Computed values

Q: What does DFT (PBEsol) give for GaIn$_{2}$Ru$_{6}$Hf$_{3}$ (space group Immm, #71)?
A: The bulk modulus B$_{0}$ is 207 GPa.

Q: What does DFT (PBEsol) give for Sn$_{2}$CdPbSe$_{4}$ (space group Pmmm, #47)?
A: The bulk modulus B$_{0}$ is 58 GPa.

Q: What does DFT (r2SCAN) give for Al$_{2}$Ru (space group I4/mmm, #139)?
A: The bulk modulus B$_{0}$ is 185 GPa.

Task: estimate the PET-MAD-S 1.6 (machine-learned potential) result for Mo$_{9}$VTi$_{2}$ (space group Immm, #71).
Answer: bulk modulus B$_{0}$ 175 GPa